At the DFT (r2SCAN) level, Pd-site In (site 2 of 4) in Zn$_{2}$Pd$_{9}$W (P4/mmm) (substitution level 1/36) (remark: doubtful) shows a substitution energy of -1.40 eV.
According to PET-MAD-S 1.6 (machine-learned potential), W-site Mo in WTaSe$_{4}$ (P-6m2) (substitution level 1/4) (remark: doubtful: it includes the strain energy of another functional's geometry) has a substitution energy of -0.40 eV.